r²SCAN gives an O atom (bonded to 1 Ga and 2 Zn; 2.67 Å from the defect) at an O vacancy holding one H (charge -1; as H on metal; the missing O was bonded to 2 In and 1 Zn; nearest metals Zn at 1.7 Å, In at 1.7 Å, In at 2.3 Å, Zn at 3.2 Å and In at 3.3 Å) in InGaZnO4 in a low-density amorphous state at 5.53 g/cm³ (remark: not checked against measurements; a learned potential made the glass; metals trap two of the electrons, and in HSE06 such forms are almost never as stable as charge +1; without the cell's charged background, about 0.2 eV higher per unit of positive charge; with the core hole its sign may differ) an initial-state O 1s core-level binding energy shift relative to the O average in the defect-free film of -0.10 eV and a change in the atom's initial-state O 1s binding energy on introducing the defect of -0.15 eV.